Simulation summary

Calculations on NbWCo3Ni3 (Amm2) with r2SCAN+rVV10 yield a mean density of states in a window of roughly ±0.4 eV centred on E_F of 0.689 states/eV per atom.

With r2SCAN+SOC, we obtain for the neutral Sb self-interstitial (Sb(i)) in hexagonal ScSb (P6_3/mmc) (32 atoms/cell) a mean density of states in a window of roughly ±0.4 eV centred on E_F of 0.280 states/eV per atom.

With r2SCAN, we obtain for an O substitutional on N (ON) in hexagonal Ti4InGeN2 (P-6m2) (1 in every 8 substituted) a mean density of states in a window of roughly ±0.4 eV centred on E_F of 0.559 states/eV per atom.

With rVV10, we obtain for orthorhombic CoTeI (Pmmn) a mean density of states in a window of roughly ±0.4 eV centred on E_F of 0.770 states/eV per atom.

Calculations on Ni substituting for Ta in alpha-Ta2C (P-3m1) (1 in 18) with optPBE-vdW yield a mean density of states in a window of roughly ±0.4 eV centred on E_F of 0.366 states/eV per atom.

Calculations on rhombohedral Sc4PdAu2Ga (R-3m) with HSE06 yield a mean density of states in a window of roughly ±0.4 eV centred on E_F of 0.486 states/eV per atom.

With r2SCAN+SOC, we obtain for a Pb substitutional on In (PbIn) (next to 4 Ag and 6 Au) in monoclinic Au3Ag2In3 (C2/m) (1 in every 9 substituted) a mean density of states in a window of roughly ±0.4 eV centred on E_F of 0.295 states/eV per atom.

Calculations on a neutral Al vacancy (VAl) (14-fold site) in rhombohedral Ru2CoAgAl4 (R-3m) (32 atoms/cell) with PBEsol yield a mean density of states in a window of roughly ±0.4 eV centred on E_F of 0.318 states/eV per atom.

Calculations on cubic Ba7Ca (Fm-3m) with HSE06 yield a mean density of states in a window of roughly ±0.4 eV centred on E_F of 1.415 states/eV per atom.

With r2SCAN+SOC, we obtain for a neutral interstitial Cu atom (Cu(i)) in orthorhombic Sc5SbBi4 (Immm) (30 atoms/cell) a mean density of states in a window of roughly ±0.4 eV centred on E_F of 0.244 states/eV per atom.

Calculations on hexagonal Zr2Fe3Si (P6_3/mmc) with HSE06 yield a mean density of states in a window of roughly ±0.4 eV centred on E_F of 0.480 states/eV per atom, a near-E_F spin polarization of -21.82 % and a largest atomic spin magnetic moment of 2.925 μ_B.

With HSE06, we obtain for orthorhombic NbMoW2 (Imm2) a mean density of states in a window of roughly ±0.4 eV centred on E_F of 0.340 states/eV per atom and a ΔE_mix vs. Immm NbMo3 and Immm NbW3 of 11.93 meV per atom.

Calculations on a P substitutional on S (PS) (site 2 of 2) in monoclinic Cu2HgSnS3Te (Cm) (1 in every 12 substituted) with r2SCAN yield a mean density of states in a window of roughly ±0.4 eV centred on E_F of 0.298 states/eV per atom.

Calculations on a Ge substitutional on Sb (GeSb) in rhombohedral Hf2CSb (R-3m) (1 in every 7 substituted) with r2SCAN+SOC yield a mean density of states in a window of roughly ±0.4 eV centred on E_F of 0.491 states/eV per atom.

Calculations on a neutral Pt vacancy (site 1 of 2) in Fe4Pt3Ni9 (Cmmm) (32-atom cell) with PBEsol yield a mean density of states in a window of roughly ±0.4 eV centred on E_F of 0.891 states/eV per atom, a near-E_F spin polarization of -53.94 %, a cell spin magnetic moment of 37.55 μ_B and a largest atomic spin magnetic moment of 3.039 μ_B.

With HSE12s, we obtain for triclinic TaMo3Se6Te2 (P1) a mean density of states in a window of roughly ±0.4 eV centred on E_F of 0.314 states/eV per atom.

Calculations on hexagonal Mn6Ga5 (P6_3/mmc) with r2SCAN yield a mean density of states in a window of roughly ±0.4 eV centred on E_F of 0.587 states/eV per atom, a near-E_F spin polarization of -43.39 % and a largest atomic spin magnetic moment of 3.637 μ_B.

Calculations on a neutral Sr vacancy (VSr) in tetragonal SrCa2Pd2 (P4/mbm) (30 atoms/cell) with PBEsol yield a mean density of states in a window of roughly ±0.4 eV centred on E_F of 0.461 states/eV per atom.

Calculations on a S substitutional on Te (STe) in rhombohedral PtTe (R-3m) (1 in every 14 substituted) with r2SCAN+D3(BJ) yield a mean density of states in a window of roughly ±0.4 eV centred on E_F of 0.435 states/eV per atom.

Calculations on an Au substitutional on Ag (AuAg) in hexagonal MgLaAg2 (P6_3/mmc) (1 in every 16 substituted) with HSE06 yield a mean density of states in a window of roughly ±0.4 eV centred on E_F of 0.602 states/eV per atom.

Calculations on Li substituting for Mo in alpha-MoB2 (P6/mmm) (1 in 18) with HSEsol yield a mean density of states in a window of roughly ±0.4 eV centred on E_F of 0.355 states/eV per atom.

Calculations on neutral antisite Ge on the C sublattice (GeC) in orthorhombic Ge5Si2C (Cmm2) (32 atoms/cell) with PBEsol yield a mean density of states in a window of roughly ±0.4 eV centred on E_F of 0.071 states/eV per atom.

With MS-B86bl, we obtain for hexagonal Nb3S4 (P6_3/m) a mean density of states in a window of roughly ±0.4 eV centred on E_F of 0.425 states/eV per atom.

With r2SCAN+rVV10, we obtain for a neutral Cr-on-Ti antisite in Cu2Ti3CrS8 (R-3m) (28-atom cell) (remark: not the ground state) a mean density of states in a window of roughly ±0.4 eV centred on E_F of 0.282 states/eV per atom and a largest atomic spin magnetic moment of 2.836 μ_B.

Calculations on trigonal Ba6GaSb2 (P31m) with r2SCAN yield a mean density of states in a window of roughly ±0.4 eV centred on E_F of 0.961 states/eV per atom.

Calculations on Na9Li6Mg (R3m) (close pair) with r2SCAN yield a mean density of states in a window of roughly ±0.4 eV centred on E_F of 0.479 states/eV per atom.

With r2SCAN+rVV10, we obtain for a Pd substitutional on Ni (PdNi) (6-fold site) in trigonal LaNiIn (P31m) (1 in every 9 substituted) a mean density of states in a window of roughly ±0.4 eV centred on E_F of 0.680 states/eV per atom.

With r2SCAN, we obtain for a Mn substitutional on Ge (MnGe) in L12 Fe3Ge (1 in every 8 substituted) (remark: doubtful: the run may have ended in a false, metastable or unconverged electronic or spin state) a mean density of states in a window of roughly ±0.4 eV centred on E_F of 0.495 states/eV per atom, a near-E_F spin polarization of -15.22 %, a cell spin magnetic moment of 65.95 μ_B and a largest atomic spin magnetic moment of 3.630 μ_B.

Calculations on Sb substituting for Sn in Co4Ga3Sn (R-3m) (1 in 4) with r2SCAN+rVV10 yield a mean density of states in a window of roughly ±0.4 eV centred on E_F of 0.383 states/eV per atom, a near-E_F spin polarization of 14.87 % and a largest atomic spin magnetic moment of 0.809 μ_B.

With r2SCAN, we obtain for a neutral Sr vacancy (site 2 of 2) in Sr3FeCu2O9 (P-3) (45-atom cell) a mean density of states in a window of roughly ±0.4 eV centred on E_F of 0.488 states/eV per atom, a near-E_F spin polarization of -54.59 %, a cell spin magnetic moment of 14.34 μ_B and a largest atomic spin magnetic moment of 2.396 μ_B.

With r2SCAN+D3(BJ)+SOC, we obtain for rhombohedral V2NbTa2C5 (R-3m) (remark: doubtful: the cells may differ in a second way, such as a distortion that only some of them made, so their differences needn't come from the stated change) a mean density of states in a window of roughly ±0.4 eV centred on E_F of 0.402 states/eV per atom.

With PBEsol, we obtain for a neutral Si vacancy in ScNb2Si2 (P4/mbm) (30-atom cell) a mean density of states in a window of roughly ±0.4 eV centred on E_F of 0.656 states/eV per atom.